When the (001) facet of baddeleyite-type titanium(IV) oxide [P2<sub>1</sub>/c] (slab thickness = 5.0 Å) is calculated with MACE-MPA-0+D3(BJ) (machine-learned potential) (remark: doubtful: the cells may differ in a second way, such as a distortion that only some of them made, so their differences needn't come from the stated change), the specific surface energy is 0.87 J/m². In the lab, TiO2 (rutile, P42/mnm) shows a mean surface energy of 2.2 J/m² (surface enthalpy).

When the (11-20) facet of Al<sub>2</sub>InN<sub>4</sub>Sc [R-3m] (slab thickness = 6.2 Å) is calculated with LAK (remark: doubtful: it includes the strain energy of another functional's geometry), the specific surface energy is 2.06 J/m².

When the (010) facet of ordered Zr<sub>0.5</sub>Ti<sub>0.5</sub>Si [P2<sub>1</sub>/m] (slab thickness = 7.4 Å) is calculated with DFT (PBEsol) (remark: doubtful: it includes the strain energy of another functional's geometry), the specific surface energy is 2.06 J/m².

When the (11-20) facet of AlCaInO<sub>4</sub> [R3m] (slab thickness = 6.8 Å) is calculated with DFT (PBE) (remark: doubtful: it includes the strain energy of another functional's geometry), the specific surface energy is 0.53 J/m².

We ran MACE-MPA-0 (machine-learned potential) on the (111) facet of Ag<sub>3</sub>Pd [Pm-3m] (slab thickness = 4.7 Å) and found that its specific surface energy is 0.84 J/m².

When the (100) surface of CoP [Pnma] (7.5 Å film) is calculated with DFT (r2SCAN), the specific surface energy is 2.23 J/m².

We ran DFT (PBEsol) on the (0001) surface of hexagonal Gd2O3 [P-3m1] (17.5 Å film) and found that its specific surface energy is 0.86 J/m².

We ran DFT (PBE) on the (0001) facet of tin(IV) oxide [P3<sub>2</sub>21] (slab thickness = 6.4 Å) and found that its specific surface energy is 0.78 J/m².

We ran DFT (PBE) on the (001) surface of NaMgAs [P4/nmm] (14.4 Å film) and found that its specific surface energy is 0.26 J/m².

We ran SevenNet-0 (machine-learned potential) on the (11-20) facet of wurtzite indium monoantimonide (slab thickness = 4.7 Å) and found that its specific surface energy is 0.27 J/m².

When the (11-20) facet of As<sub>2</sub>CaGa<sub>2</sub> [R-3m] (slab thickness = 8.1 Å) is calculated with rev-vdW-DF2 (remark: doubtful: it includes the strain energy of another functional's geometry), the specific surface energy is 0.84 J/m².

When the (100) facet of α-tungsten diphosphide (slab thickness = 7.4 Å) is calculated with PW91 (remark: doubtful: it includes the strain energy of another functional's geometry), the specific surface energy is 1.57 J/m².

When the (100) surface of Fe6AlAsN2 [I-42m, no. 121] (7.8 Å slab) is calculated with PET-OMat-S (machine-learned potential), the specific surface energy is 1.61 J/m².

We ran DFT (r2SCAN) on the (100) facet of Cu<sub>3</sub>SbSe<sub>4</sub> [I-42m] (slab thickness = 11.3 Å) (remark: doubtful: the cell's symmetry or starting geometry may have kept it from a lower structure) and found that its specific surface energy is 0.78 J/m².

When the (110) facet of rock-salt indium mononitride (slab thickness = 11.5 Å) is calculated with DFT (r2SCAN), the specific surface energy is 1.83 J/m².

When the (100) facet of ordered Cd<sub>0.2</sub>Hg<sub>0.8</sub>Se [I-4m2] (slab thickness = 6.6 Å) is calculated with PET-MAD-S 1.6 (machine-learned potential), the specific surface energy is 0.28 J/m².